Computed values

Within r2SCAN+rVV10, MgBi2 in No. 63 is found to have a theoretical band gap with spin-orbit coupling of 0.00 eV.